Hf3C2Si in P63/mmc, Ge substitutional on Si, 25% Ge by vdW-DF3-opt2 => density of states within about 0.4 eV of the Fermi level 0.261 states/eV per atom